## Pd3Pt4Sb in I4/mmm
DFT-r2SCAN results
Fermi-level DOS projected onto Pd 4d orbitals (per eV per Pd atom): 1.25
Fermi-level DOS projected onto Pt 5d orbitals (per eV per Pt atom): 1.04
Fermi-level DOS projected onto Sb 5s orbitals (per eV per Sb atom): 0.17
Fermi-level DOS projected onto Sb 5p orbitals (per eV per Sb atom): 0.15

## orthorhombic CuSrGe in Imm2
DFT-r2SCAN results
Fermi-level DOS projected onto Sr 4d orbitals (per eV per Sr atom): 0.26
Fermi-level DOS projected onto Cu 3d orbitals (per eV per Cu atom): 0.080
Fermi-level DOS projected onto Ge 4s orbitals (per eV per Ge atom): 0.034
Fermi-level DOS projected onto Ge 4p orbitals (per eV per Ge atom): 0.45

## rhombohedral GaMn in R-3m
DFT-r2SCAN results
Fermi-level DOS projected onto Mn 3d orbitals (per eV per Mn atom): 0.72
Fermi-level DOS projected onto Ga 4s orbitals (per eV per Ga atom): 0.040
Fermi-level DOS projected onto Ga 4p orbitals (per eV per Ga atom): 0.24

## tetragonal Pt4PdSr2Sb3 in P-4m2
DFT-r2SCAN results
Fermi-level DOS projected onto Sr 4d orbitals (per eV per Sr atom): 0.34
Fermi-level DOS projected onto Pd 4d orbitals (per eV per Pd atom): 0.66
Fermi-level DOS projected onto Pt 5d orbitals (per eV per Pt atom): 0.38
Fermi-level DOS projected onto Sb 5s orbitals (per eV per Sb atom): 0.043
Fermi-level DOS projected onto Sb 5p orbitals (per eV per Sb atom): 0.48